| compound | space group | system | method | result |
|---|---|---|---|---|
| Na$_{4}$Ag$_{2}$FeCl$_{8}$ | I4/mmm, No. 139 | - | r²SCAN+rVV10 | calculated band gap 1.21 eV |
| Ta$_{2}$Co$_{3}$Ir$_{3}$ | Im-3m, No. 229 | - | DFT (r2SCAN) | formation energy -0.39 eV/atom |
| Ga$_{2}$SbSe$_{2}$ | R-3m, No. 166 | - | r²SCAN+D4 | shear modulus 16 GPa; Young's modulus 39 GPa |
| Tl$_{3}$Zr$_{6}$N$_{4}$ | Cmcm, No. 63 | NSP calculation | DFT (r2SCAN) | calculated band gap 0.00 eV |
| Cu$_{2}$Ta$_{4}$O$_{11}$ | P-1, No. 2 | - | hybrid DFT (HSE06) | calculated least direct gap 2.32 eV |
| HgBeSe2 | I-42d | - | G0W0@r²SCAN | calculated band gap by G0W0 2.13 eV |
| (210) Hf$_{4}$CuAu$_{3}$ surface | Pmm2, No. 25 | - | DFT-PBEsol | work function 4.00 eV |
| Ti$_{8}$Re$_{2}$Os$_{7}$Si$_{2}$ | I4/mmm, No. 139 | - | DFT (r2SCAN) | bulk modulus 263 GPa |
| TiWC2 | R3m | - | DFT-PBEsol | formation energy -0.57 eV/atom |
| Sr$_{4}$Zn$_{2}$O | P4/nmm, No. 129 | - | DFT (r2SCAN) | density 4.19 g/cm³; energy above competing phases 77 meV/atom; cohesive energy 2.74 eV/atom; states at Fermi level 0.47 per eV per atom |
| InAlO$_{3}$ | C2/m, No. 12 | - | DFT-PBEsol | density 5.34 g/cm³; energy above competing phases 60 meV/atom |
| maslovite (BiPtTe) | - | - | r²SCAN+rVV10 | bulk modulus 100 GPa |